Calculated properties

* ordered Hf0.5Zr0.5N in Pmmn, (010) slab, film thickness 9.0 Å: PET-OMat-S (machine-learned potential) surface energy σ 1.16 J/m²
* Ba2GaTe4 in P2_1/m, neutral V_Te defect (site 3 of 3), 28-atom host supercell: r2SCAN meta-GGA (remark: doubtful) average DOS within approximately ±0.4 eV of the Fermi level 0.009 states/eV per atom
* MnNiS4 in Imma, N substituting for S (next to 2 Mn and 1 Ni), 6.25% N: BEEF-vdW (remark: not the ground state) average DOS within approximately ±0.4 eV of the Fermi level 0.385 states/eV per atom, spin polarisation in the vicinity of the Fermi level -10.95 %, total spin magnetic moment of the cell 10.21 Bohr magnetons, largest single-site spin moment (m_max) 2.811 Bohr magnetons
* In3GaP4 in Pm, Fe substituting for Ga, 1 in 4: DFT (PBEsol) (remark: doubtful: the moment doesn't fit the electron count, so bands are partly filled on this k-mesh) total spin magnetic moment of the cell 4.807 Bohr magnetons, largest single-site spin moment (m_max) 3.174 Bohr magnetons
* Pd5CuIn2 in Pbam, neutral In vacancy, 32-atom cell: r2SCAN meta-GGA average DOS within approximately ±0.4 eV of the Fermi level 0.476 states/eV per atom
* VNiGa in P6_3/mmc, (11-20) slab, film thickness 8.2 Å: HSEsol+SOC (remark: doubtful: it includes the strain energy of another functional's geometry) surface energy σ 2.14 J/m²
* Tl2Cu2HfS4 in C2/m: r2SCAN meta-GGA heat of formation -0.91 eV atom⁻¹
* Zr4Au3In in P4/mmm, neutral Au_i defect, 32-atom host supercell: HSE06 hybrid DFT average DOS within approximately ±0.4 eV of the Fermi level 0.703 states/eV per atom
* NbPdSi in Pnma, Pt_Pd defect, 1/8 substitution: MS-B86bl average DOS within approximately ±0.4 eV of the Fermi level 0.541 states/eV per atom
* TiMnCo4 in F-43m: r2SCAN meta-GGA (remark: doubtful) average DOS within approximately ±0.4 eV of the Fermi level 0.880 states/eV per atom, spin polarisation in the vicinity of the Fermi level -52.37 %, largest single-site spin moment (m_max) 3.758 Bohr magnetons
* NiSi2 (nickel disilicide) in Fm-3m, (311) slab, film thickness 4.9 Å: HSE06 hybrid DFT calculated Eg 0.00 eV
* CsK2Sb in Fm-3m: DFT (PBEsol) calculated minimum direct band gap 1.046 eV [experiment: band gap 1.0 eV (cubic, AlCu2Mn type, p-type)]
* La3Te2S in P-3m1: SevenNet-0 (machine-learned potential) isotropic shear modulus μ (Hill approximation) 17.69 GPa, aggregate Young's modulus Y (VRH) 48.25 GPa, elastic tensor component C11 84.82 GPa, elastic tensor component C12 40.52 GPa, elastic tensor component C13 53.02 GPa, elastic tensor component C33 68.88 GPa
* Ga2BN3 in Imm2, neutral V_N defect (next to 1 B), 30-atom cell, chemical potentials of the pure elements: r2SCAN meta-GGA E_form 3.64 eV
* ordered HfS1.5Se0.5 in P2_1/m, sheet, thickness 1 layer: rVV10 heat of formation -1.50 eV atom⁻¹
* Cs2MnBr6, (111) film, about 12 Å thick (on the ordered crystal's own axes): HSE06 hybrid DFT E_vac − E_CBM 5.31 eV
* NiFe in I41/amd, (101) surface, 12.5 Å film: r2SCAN meta-GGA surface energy σ 2.71 J/m²
* Sc4Ga2O in I4/mmm: SevenNet-l3i5 (machine-learned potential) elastic tensor component C44 13.32 GPa, Hill-averaged Poisson ratio 0.364, polycrystalline longitudinal sound velocity 5.373 km/s, transverse acoustic velocity vT in polycrystalline form 2.481 km/s, θD from the mean sound velocity 312.6 K
* NaPoSe2 in I4_1/amd, (001) slab, film thickness 11.9 Å: DFT (PBEsol) average DOS within approximately ±0.2 eV of the Fermi level 0.268 states/eV per atom
* Ta4WC5, (100) film, ~14 Å thick ({211} of the parent cubic lattice), outermost Ta replaced by V: r2SCAN meta-GGA average DOS within approximately ±0.2 eV of the Fermi level 0.327 states/eV per atom, spin polarisation in the vicinity of the Fermi level 8.69 %, largest single-site spin moment (m_max) 1.052 Bohr magnetons
* MgNbGa2 in P4/mmm, Zn_Mg defect, 1/8 substitution: r2SCAN meta-GGA cell parameter a 4.097 Å, unit-cell parameter c 3.889 Å, average distance from the dopant site to its 12 nearest neighbors 2.814 Å, lattice volume change on a per-atom basis -0.815 %
* InAlNSb in P3m1, neutral Sb_In defect (3-fold site), 32-atom host supercell: r2SCAN meta-GGA average outward movement of the atoms coordinating the defect site 0.077 Å, largest atomic shift in the host crystal 0.080 Å
* Sc3AlO in Pm-3m, Ge substituting for Al, 1 in 8: optB88-vdW (remark: doubtful: it includes the strain energy of another functional's geometry) substitution energy E_sub -0.15 eV
* BaCuBiTe3 in P-1, neutral Cu_Bi defect, 36-atom host supercell: DSH calculated largest energy gap near the Fermi level 1.401 eV, calculated highest occupied to lowest unoccupied eigenvalue gap 0.000 eV